Calculated properties

With LAK on r2SCAN geometries, we obtain for a Zn atom (bonded to 4 O; 3.47 Å from the defect) at an O vacancy holding one H (charge -1; as H on metal; the missing O was bonded to 1 In, 1 Ga and 1 Zn; nearest metals In at 1.5 Å, Ga at 1.7 Å, Zn at 1.9 Å, Zn at 3.4 Å and Zn at 3.4 Å) in low-density amorphous structure of InGaZnO4 at 5.24 grams per cubic centimetre (remark: such values missed their lab check; a learned potential made the glass; metals trap two of the electrons, and in HSE06 such forms are almost never as stable as charge +1) a nuclear quadrupole coupling constant C_Q of ⁶⁷Zn of 20.6 MHz.
Calculations on a Zn atom (bonded to 4 O; 3.02 Å from the defect) at an O vacancy holding two H (charge 0; as two H on metals; the missing O was bonded to 2 In and 2 Zn; nearest metals In at 2.1 Å, Zn at 2.2 Å, Zn at 2.3 Å, In at 2.3 Å and Zn at 3.3 Å) in amorphous In-Zn oxide (In:Zn = 2:1) with LAK on r2SCAN geometries (remark: such values missed their lab check; a learned potential made the glass; the sign means little, as η is near 1) yield a nuclear quadrupole coupling constant C_Q of ⁶⁷Zn of -21.1 MHz.
Calculations on a Zn atom (bonded to 4 O; 3.23 Å from the defect) at an O vacancy holding one H (charge -1; as H on metal; the missing O was bonded to 2 In and 1 Ga; nearest metals Ga at 1.8 Å, In at 1.8 Å, In at 2.0 Å, Ga at 3.2 Å and Ga at 3.2 Å) in a-InGaZnO (In:Ga:Zn = 1:3:2) with r²SCAN (remark: such values missed their lab check; a learned potential made the glass; it may ionize in a larger cell; metals trap two of the electrons, and in HSE06 such forms are almost never as stable as charge +1) yield a nuclear quadrupole coupling constant C_Q of ⁶⁷Zn of 23.7 MHz and an electric field gradient asymmetry parameter of 0.69.
With r2SCAN with semicore states, we obtain for a Zn atom (bonded to 4 O at 1.90 to 2.00 Å) in amorphous ternary oxide containing indium and zinc in a mole ratio of 1 to 1 (quenched sample no. 4, free of defects) (remark: such values missed their lab check; a learned potential made the glass) a nuclear quadrupole coupling constant C_Q of ⁶⁷Zn of -13.8 MHz.
With HSE06 on r2SCAN geometries, we obtain for a Zn atom (bonded to 4 O; 3.59 Å from the defect) at interstitial H (charge -1; as a hydroxyl; nearest metals In at 2.3 Å, Zn at 2.5 Å, In at 2.6 Å, Zn at 2.8 Å and In at 2.9 Å) in amorphous In-Ga-Zn oxide (In:Ga:Zn = 4:2:3) (remark: such values missed their lab check; a learned potential made the glass; metals trap two of the electrons, and in HSE06 such forms are almost never as stable as charge +1; includes a lasting rearrangement of the glass) a nuclear quadrupole coupling constant C_Q of ⁶⁷Zn of 17.9 MHz.
Calculations on a Zn atom (bonded to 4 O at 1.89 to 2.21 Å) in amorphous In-Ga-Zn oxide (In:Ga:Zn = 1:3:6) (defect-free, quenched sample 3) with r2SCAN with semicore states (remark: such values missed their lab check; a learned potential made the glass) yield a nuclear quadrupole coupling constant C_Q of ⁶⁷Zn of 34.5 MHz.
Calculations on a Zn atom (bonded to 5 O at 1.92 to 2.28 Å) in a-InGaZnO (In:Ga:Zn = 4:1:1) (quenched sample no. 4, free of defects) with r2SCAN with semicore states (remark: such values missed their lab check; a learned potential made the glass) yield a nuclear quadrupole coupling constant C_Q of ⁶⁷Zn of -26.3 MHz.
Calculations on a Zn atom (bonded to 4 O at 1.94 to 1.98 Å) in amorphous ternary oxide containing indium and zinc in a mole ratio of 1 to 3 (quenched sample no. 1, free of defects) with HSE06 on r2SCAN geometries (remark: such values missed their lab check; a learned potential made the glass) yield a nuclear quadrupole coupling constant C_Q of ⁶⁷Zn of -11.3 MHz.
With LAK on r2SCAN geometries, we obtain for a Zn atom (bonded to 5 O at 1.97 to 2.14 Å) in amorphous In-Ga-Zn oxide (In:Ga:Zn = 2:2:1) (defect-free, quenched sample 1) (remark: such values missed their lab check; a learned potential made the glass) a nuclear quadrupole coupling constant C_Q of ⁶⁷Zn of 9.4 MHz.
Calculations on a Zn atom (neighbours O at 1.88 and 1.96 Å; H at 1.59 Å; nearest metal Zn at 2.66 Å; 1.59 Å from the defect) at an O vacancy holding two H (charge +2; as one H on metal and a hydroxyl; the missing O was bonded to 1 In and 2 Zn; nearest metals Zn at 1.9 Å, In at 2.2 Å, Zn at 2.4 Å, In at 3.1 Å and Zn at 3.6 Å) in a-InGaZnO (In:Ga:Zn = 2:1:3) with r²SCAN (remark: such values missed their lab check; a learned potential made the glass) yield a nuclear quadrupole coupling constant C_Q of ⁶⁷Zn of 53.5 MHz and an electric field gradient asymmetry parameter of 0.43.
With r²SCAN, we obtain for a Zn atom (neighbours O at 1.84, 1.93 and 1.96 Å; nearest metal In at 2.84 Å; 2.28 Å from the defect) at an O vacancy (charge +2; the missing O was bonded to 1 In, 1 Ga and 2 Zn; nearest metals Zn at 2.3 Å, In at 2.7 Å, Zn at 2.7 Å, Ga at 2.9 Å and Ga at 3.3 Å) in a-InGaZnO (In:Ga:Zn = 3:1:2) (remark: such values missed their lab check; a learned potential made the glass) a nuclear quadrupole coupling constant C_Q of ⁶⁷Zn of 38.6 MHz and an electric field gradient asymmetry parameter of 0.48.
With r²SCAN, we obtain for a Zn atom (bonded to 4 O; 2.42 Å from the defect) at interstitial H (charge -1; as a hydroxyl; nearest metals Zn at 2.4 Å, Zn at 2.4 Å, Zn at 2.4 Å, Ga at 2.9 Å and Zn at 2.9 Å) in amorphous ternary oxide containing gallium and zinc in a mole ratio of 1 to 5 (remark: such values missed their lab check; a learned potential made the glass; metals trap two of the electrons, and in HSE06 such forms are almost never as stable as charge +1; the sign means little, as η is near 1) a nuclear quadrupole coupling constant C_Q of ⁶⁷Zn of -17.0 MHz and an electric field gradient asymmetry parameter of 0.97.